{"compound": "HfO₂/SiO₂ gate stack on Si(001)", "system": "O atom (bonded to 4 Hf at 2.06 to 2.56 Å; 1.1 Å from the defect's centre; 1.9 Å into the amorphous HfO2 from the SiO2/HfO2 interface nearest the channel's upper face) at an O vacancy (charge +2; 1.6 Å into the amorphous HfO2 from the SiO2/HfO2 interface nearest the channel's upper face) in a stack", "method": "PBEsol ΔSCF on HSE06 geometries", "remark": "atoms' shifts narrowly missed their lab check; one small model of the interface; includes a wider rearrangement of the stack; atoms move off their sites; the defect has rebonded away from its first site; a final state kept from drawing electrons into an empty level; includes this model's interface dipole", "O 1s CLS vs. the average BE in the interior of the defect-free a-SiO₂ layer atop the channel [eV]": -0.99, "initial-state contribution to the O 1s core-level shift, referenced to the mean line in the defect-free amorphous SiO₂ on the channel's upper face [eV]": 0.33, "final-state part of the O 1s CLS referenced to the defect-free amorphous SiO₂ mean line on the channel's upper face [eV]": -1.32}
{"compound": "amorphous Ga2O3", "system": "O atom (of a hydroxyl; neighbours Ga at 1.85 Å (which has 4 O), Ga at 1.93 Å (5 O); H at 1.021 Å; 1.02 Å from the defect) at interstitial H (charge +1; as a hydroxyl; nearest metals Ga at 2.3 Å, Ga at 2.3 Å, Ga at 2.5 Å, Ga at 2.5 Å and Ga at 3.1 Å)", "method": "LAK ΔSCF on r2SCAN geometries", "remark": "a learned potential made the glass; without the cell's charged background, about 0.2 eV higher per unit of positive charge", "ΔEB(O 1s) with respect to the pristine-film O average [eV]": 0.85}
{"compound": "carbon", "space_group": "Fd3̄m", "system": "substitutional oxygen next to substitutional beryllium (O_C–Be_C), charge -2, atom: O with 2 C at 1.43 Å and 1 Be at 1.59 Å, part of the defect", "method": "HSE06 ΔSCF on r2SCAN geometries", "remark": "such values missed their lab check; one k-point can split like atoms by about 0.3 eV", "O 1s core-level shift with respect to the oxygen interstitial in the 0 charge state [eV]": -0.71}
{"compound": "amorphous InZnO_x (In/Zn = 1/1)", "system": "O atom (neighbours Zn at 1.88 Å (which has 4 O), In at 2.01 Å (4 O), In at 2.15 Å (6 O); 2.73 Å from the defect) at an O vacancy holding two H (charge 0; as two H on metals; the missing O was bonded to 3 In and 1 Zn; nearest metals Zn at 1.9 Å, In at 2.1 Å, In at 2.2 Å, In at 2.8 Å and In at 3.0 Å)", "method": "r2SCAN ΔSCF", "remark": "not checked against measurements; a learned potential made the glass", "ΔEB(O 1s) with respect to the pristine-film O average [eV]": -0.01}
{"compound": "In-Ga-Zn oxide (amorphous, 2:3:1 metal atomic ratio)", "system": "O atom (neighbours Ga at 1.83 Å (which has 3 O), Ga at 1.85 Å (4 O), Ga at 1.87 Å (5 O); 2.45 Å from the defect) at interstitial H (charge -1; as H on metal; nearest metals Ga at 1.6 Å, Ga at 2.3 Å, Ga at 2.5 Å, Ga at 2.7 Å and Ga at 3.0 Å)", "method": "HSE06 ΔSCF on r2SCAN geometries", "remark": "not checked against measurements; a learned potential made the glass; usually not the lowest form at this charge; without the cell's charged background, about 0.2 eV higher per unit of positive charge", "ΔEB(O 1s) with respect to the pristine-film O average [eV]": -0.11}
{"compound": "amorphous GaZnO_x (Ga/Zn = 1/1)", "system": "O atom (of a hydroxyl; neighbours Ga at 1.95 Å (which has 5 O), Zn at 2.07 Å (5 O); H at 0.976 Å; 0.98 Å from the defect) at an O vacancy holding two H (charge +2; as one H on metal and a hydroxyl; the missing O was bonded to 2 Ga and 1 Zn; nearest metals Ga at 1.5 Å, Zn at 2.4 Å, Ga at 2.5 Å, Zn at 3.1 Å and Zn at 3.3 Å)", "method": "r2SCAN ΔSCF", "remark": "a learned potential made the glass; without the cell's charged background, about 0.2 eV higher per unit of positive charge", "ΔEB(O 1s) with respect to the pristine-film O average [eV]": 1.24}
{"compound": "amorphous InZnO_x (In/Zn = 1/2)", "system": "O atom (neighbours Zn at 1.89 Å (which has 5 O), Zn at 1.98 Å (2 O), Zn at 2.01 Å (5 O), In at 2.16 Å (6 O); 3.8 Å from the defect) at an O vacancy holding one H (charge -1; as H on metal; the missing O was bonded to 5 Zn; nearest metals Zn at 1.8 Å, Zn at 1.9 Å, Zn at 2.1 Å, Zn at 2.2 Å and Zn at 2.3 Å)", "method": "LAK ΔSCF on r2SCAN geometries", "remark": "not checked against measurements; a learned potential made the glass; it may ionize in a larger cell; metals trap two of the electrons, and in HSE06 such forms are almost never as stable as charge +1; without the cell's charged background, about 0.2 eV higher per unit of positive charge", "ΔEB(O 1s) with respect to the pristine-film O average [eV]": -0.43}
{"compound": "am-HfO₂ with a surface OH concentration of 6.7 per nm²", "system": "O atom (in C9H21O3Ti; bonded to C and Ti, and to Hf of the surface) of the adsorbed product of the step O-H* + Ti(OiPr)4 → O-Ti(OiPr)3* + iPrOH, 0.84 nm⁻² coverage", "method": "HSE06 ΔSCF on r2SCAN+rVV10 geometries", "remark": "not checked against measurements; one small patch, and a learned potential made the glass; the product may have lower forms", "ΔBE of O 1s with respect to O bonded to C and Ti in isolated gas-phase titanium tetraisopropoxide [eV]": -0.78}